Calculated properties

With r2SCAN meta-GGA, we obtain for the YRh–diamond (001) interface an interface energy of 2.82 J/m².

With r2SCAN+rVV10, we obtain for antifluorite Na₂O (110) covered by monoclinic Al₂O₃ (100) a work of separation of 1.22 J/m², a shortest distance across of 1.96 Å and an interface dipole of 3.53 eV.

With r2SCAN with HSE06 band edges, we obtain for the Sc₃RuC₄–c-BN (110) interface (remark: this method failed its lab check) an electron barrier of 3.02 eV and a hole barrier of 2.76 eV.

With r2SCAN with HSE06 band edges, we obtain for the AuSn–Si (001) interface (remark: this method failed its lab check) an electron barrier of 0.65 eV and a hole barrier of 0.47 eV.

With r2SCAN+rVV10, we obtain for cubic TiCoSb (110) covered by AlB2-type YSi₂ (101̄0) a shortest distance across of 2.21 Å and an interface dipole of 0.47 eV.

Calculations on Tl substituting for Ge or Si at the Ge/Si(110) heterointerface (1.59 x 10^14 cm^-2) with r2SCAN meta-GGA yield an energy relative to the main interface site (in place of Ge, in the second atomic layer of Ge) of 0.00 eV and an energy relative to the main interface site (in place of Ge, in the interior of Ge) of -0.04 eV.

Calculations on amorphous Zr0.9Er0.1O1.67N0.19 on GaN with r2SCAN with hybrid band edges (remark: a learned potential made the glass; 4f levels left out) yield a hole barrier of 0.562 eV.

Calculations on BiOI monolayer/TiS₂ with r2SCAN+rVV10 with HSE06 band edges (remark: this method failed a lab check: a barrier's change between two contacts, against spectra) yield a hole barrier of 1.026 eV.

Calculations on Al substituting for Si at the Ti₅Si₃(0001)/Si(111) interface (1.95 x 10^14 cm^-2) with r2SCAN meta-GGA (remark: another sort of site lies lower; the contact is strongly strained; an idealized interface; this method failed its lab check) yield an energy relative to the main interface site (in place of Si, in the interior of Ti5Si3) of 1.31 eV.

Calculations on the TaTcTe₄ homobilayer with r2SCAN+rVV10 (remark: this method failed a lab check: work of separation) yield a work of separation of 0.353 J/m².

With r2SCAN+rVV10, we obtain for cubic LaAlO₃ (110) covered by orthorhombic BaPd (010) a shortest distance across of 2.54 Å and an interface dipole of -0.64 eV.

Calculations on the MoSSe homobilayer with r2SCAN+rVV10 (remark: this method failed a lab check: work of separation) yield a work of separation of 0.355 J/m².

With r2SCAN with HSE06 band edges, we obtain for CoSi on Si(111), with segregated P (remark: this method failed its lab check) an electron barrier of 0.20 eV and a hole barrier of 0.92 eV.

Calculations on Pm-3m KMgH3(110) on R-3m CuInO2(11-20) with r2SCAN+rVV10 with HSE06 band edges yield a valence offset (film less substrate) of -0.34 eV and a conduction offset (film less substrate) of 1.59 eV.

With r2SCAN+rVV10 with HSE06 band edges, we obtain for monolayer HfNI stacked on monolayer PtSTe (remark: this method failed a lab check: barrier for holes) a hole barrier from the lower sheet into the upper of 0.304 eV.

With r2SCAN with HSE06's opening, we obtain for amorphous SiO2/largely crystalline HfO2 with an oxide layer of 50% Al and 50% Ca (remark: a learned potential made the glass) a calculated slab gap of 4.971 eV.

With r2SCAN+rVV10, we obtain for hexagonal Co (101̄1) covered by tetragonal TeO₂ (101) (remark: an idealized interface; this method failed its lab check) an inverse interface capacitance with frozen ions of -2.5 m²/F and an added equivalent oxide thickness with frozen ions of -0.9 Å.

With r2SCAN with HSE06 band edges, we obtain for the HfNi₂Si₂–ZnS (110) interface (remark: this method failed its lab check) an electron barrier of 1.49 eV and a hole barrier of 1.87 eV.

With a dielectric-dependent hybrid + spin-orbit coupling, we obtain for the junction between β-Al₀.₇₅In₀.₅Ga₀.₇₅O₃ and β-In₀.₂₅Ga₁.₇₅O₃, coherently strained to (010)-oriented β-Al₀.₅Ga₁.₅O₃ (remark: this method failed a lab check: barrier for holes) a hole barrier from the first layer into the second of 0.106 eV.

Calculations on C_Si at the TiN(001)/Si(001) interface (1.35 x 10^14 cm^-2) with HSE06 hybrid DFT (remark: an idealized interface; the same calculation in r2SCAN failed its lab check) yield an electron barrier of 0.50 eV and a hole barrier of 0.65 eV.

Calculations on trigonal TiSe₂ (0001) covered by cubic TiIr₃ (111) with r2SCAN+rVV10 yield a work of separation of 1.69 J/m², a shortest distance across of 2.45 Å and a contact potential of -0.38 eV.

With r2SCAN+rVV10, we obtain for cubic C (111) covered by trigonal La₂O₃ (0001) a shortest distance across of 1.42 Å.

With r2SCAN with HSE06 band edges, we obtain for a crystalline Mo₃Ti/a-ZrO₂ stack, interfacial oxygen 7 nm⁻² (remark: a learned potential made the glass; doubtful) a hole barrier of 3.716 eV.

Calculations on tetragonal AlInP₂ (112) [zincblende (110)] covered by tetragonal AgInS₂ (110), lattice match 2 with r2SCAN+rVV10 yield a work of separation of 1.55 J/m², a shortest distance across of 2.28 Å and an interface dipole of 0.23 eV.

With r2SCAN+rVV10, we obtain for trigonal Te (101̄0) covered by cubic NbN (100) a shortest distance across of 2.87 Å and an interface dipole of -1.72 eV.

Calculations on the BeCu–Ga₂AsP (110) interface with r2SCAN meta-GGA yield an interface energy of 1.38 J/m².

Calculations on Pnma PtGe(001) on P213 ZrOS(100) with r2SCAN+rVV10 with HSE06 band edges (remark: this method failed a lab check: a barrier's change between two metals on one substrate) yield an electron barrier of 1.14 eV and a hole barrier of 2.34 eV.

Calculations on trigonal BaSb₂O₆ (112̄0) covered by rhombohedral PdCoO₂ (011̄2) with r2SCAN+rVV10 (remark: this method failed a lab check: work of separation) yield a work of separation of 1.40 J/m².

With r2SCAN+rVV10, we obtain for cubic ZnSe (110) covered by L-Mg₂NF (001) a work of separation of 0.45 J/m², a shortest distance across of 2.00 Å and an interface dipole of -1.08 eV.

With r2SCAN+rVV10 with HSE06 band edges, we obtain for tetragonal AlInP₂ (001) [zincblende (100)] covered by tetragonal ZnSnAs₂ (100), lattice match 4 (remark: not checked against measurements) a valence offset (film less substrate) of 0.84 eV and a conduction offset (film less substrate) of -0.70 eV.

Calculations on hexagonal AuSn (0001) covered by fcc Ni (111) with r2SCAN+rVV10 yield a shortest distance across of 2.53 Å and a contact potential of 0.14 eV.

With r2SCAN+rVV10 with HSE06 band edges, we obtain for I4/mmm SnF4(001) on I4/mmm K2MgH4(001) a valence offset (film less substrate) of -5.13 eV and a conduction offset (film less substrate) of -4.19 eV.